Calculated properties

Task: estimate the HSE result for Re on Hf's site in HfZrO4 (P-1) (an ordered alloy).
Answer: minimum Re–O interatomic distance in charge state 0 1.95 Å, displacement of Re from the lattice site in charge state 0 0.24 Å, minimum Re–O interatomic distance in charge state -1 2.00 Å, displacement of Re from the lattice site in charge state -1 0.23 Å, minimum Re–O interatomic distance in charge state -3 2.03 Å and displacement of Re from the lattice site in charge state -3 0.65 Å